DFT results

According to r²SCAN, BiMgPtO6 (space group P42nm) has a N(EF) with SOC of 0.20 per eV per atom.